| Formula | Symmetry | Functional | Shear modulus [GPa] | Young's modulus (Y) [GPa] |
|---|---|---|---|---|
| Zr₂Al | I4/mcm | r²SCAN | 49 | 127 |